First-principles data

With WC, we obtain for CeIr9La2 [R3m] (remark: doubtful: it includes the strain energy of another functional's geometry) an excess enthalpy over a mechanical mixture of R-3m LaIr3 and R-3m CeIr3 of 2.233 meV per atom.